GaFe₂Y₂ (No. 10) was studied in r2SCAN+rVV10, where its volume equals 19.0 Å³/atom.
Within SevenNet-l3i5 (machine-learned potential), AgPdSb₄ (No. 123) is found to have an elastic constant C11 of 44.72 GPa, an elastic constant C12 of 66.86 GPa, an elastic constant C13 of 44.80 GPa, an elastic constant C33 of 45.85 GPa and an elastic constant C44 of -35.88 GPa.